Calculated properties

Q: What does PBEsol give for cubic CdPdAl2 (space group #225)?
A: The DOS within ~0.2 eV of EF is 0.526 states/eV per atom and the ⟨vF⟩ is 7.080 10⁵ m/s.

Q: What does MACE-MPA-0 (machine-learned potential) give for CdIn2GeO6 (space group P-6m2)?
A: The elastic constant C44 is 34.61 GPa.

Task: estimate the PBE+SOC result for an isolated sheet of TiSeTe.
Answer: DOS within ~0.2 eV of EF 0.449 states/eV per atom

Q: What does PBE give for orthorhombic Al4As3Sb (space group #25) ((100)-plane biaxial strain: -0.8%)?
A: The V/N is 25 A^3/atom.